Calculated properties

With PBE, we obtain for BiAu3 (Pmmn, no. 59) (remark: doubtful: it relaxed to a cell whose proportions differ from the given one's by over 8%) a volume per atom of 21 A^3/atom.

Calculations on Al3NP2 (P3m1, no. 156) with MACE-MPA-0 (machine-learned potential) yield a lowest zone-center optical phonon frequency (negative if imaginary) of 95.71 cm⁻¹.

With optB88-vdW, we obtain for Nb2LiO5 (Cmmm, no. 65) (uniaxial [010] strain of +2.25%) an average DOS within approximately ±0.2 eV of the Fermi level of 0.232 states/eV per atom, a ΔE vs. the undeformed cell of 5.201 meV/atom and a uniaxial tensile stress (negative in compression) of 5.286 GPa.

Calculations on VSSe (P-6m2, no. 187) (biaxially strained by +2% in the (0001) plane, cell otherwise fixed) with r²SCAN+rVV10 yield an average DOS within approximately ±0.2 eV of the Fermi level of 0.201 states/eV per atom, an electron spin polarization in an energy window around E_F of 9.35 % and a largest on-site spin moment of 1.106 μ_B.

Calculations on In3Sc4N7 (R-3m, no. 166) (+1% (0001) biaxial strain) with PBE yield a volume per atom of 12 A^3/atom.

Calculations on rock-salt strontium monosulfide (Fm-3m, no. 225) with HSE06 yield a calculated lowest direct band-gap energy E_dir of 3.924 eV. As measured, SrS (Fm-3m) has a smallest direct gap of 4.83 eV (NaCl type, single crystal, 2 K, direct gap at X point).

Calculations on Al7Ni (I4/mmm, no. 139) (+2.4% (001) biaxial strain) with PET-OMAD-S (machine-learned potential) (remark: without LO-TO splitting) yield a maximum zone-center phonon frequency (no LO-TO splitting) of 348 cm⁻¹.

With PBEsol, we obtain for gallium orthovanadate (P-421m, no. 113) a unit-cell edge length a of 4.581 Å, a unit cell dimension c of 5.758 Å, a density ρ of 5.076 g/cm³ and an average nearest-neighbour interatomic distance of 1.813 Å.

With LDA, we obtain for β-trisilicon tetranitride (uniaxial [0001] strain of -0.5%) a hole effective mass (harmonic mean over directions) of 0.977 m₀.

Calculations on dihafnium sulfide (P63/mmc, no. 194) (-0.8% (0001) biaxial strain) with SevenNet-l3i5 (machine-learned potential) yield a ΔE vs. the undeformed cell of 1.429 meV/atom and an average in-plane stress (tensile positive) of -1.458 GPa.

Calculations on CuCrS2 (R3m) (-1% biaxial strain in the (0001) plane) with MACE-MPA-0 (machine-learned potential) yield a ΔE vs. the undeformed cell of 1.651 meV/atom and an average in-plane stress (tensile positive) of -1.599 GPa.

With rev-vdW-DF2, we obtain for manganese monoselenide (P4/nmm, no. 129) a magnetic moment per atom of 0.7 μ_B/atom.

With LDA, we obtain for β-tritin tetranitride (P63/m, no. 176) (remark: doubtful: it includes the strain energy of another functional's geometry) a formation energy from the elements of 0.1 eV/atom.

Calculations on Ru2RhAl3 (Pmmm) with rev-vdW-DF2 yield a calculated band gap of 0.0 eV.

With rSCAN, we obtain for Co6WTa (P4/mmm, no. 123) (+0.8% (001) biaxial strain) an average DOS within approximately ±0.2 eV of the Fermi level of 0.852 states/eV per atom.

Calculations on SiGe (Pmm2) (+2.4% biaxial strain in the (001) plane, other dimensions held) with PBE yield an average nearest-neighbour interatomic distance of 2.437 Å, a minimum first-shell distance around Ge of 2.449 Å and a distance from germanium to the furthest atom in its first coordination sphere of 2.520 Å.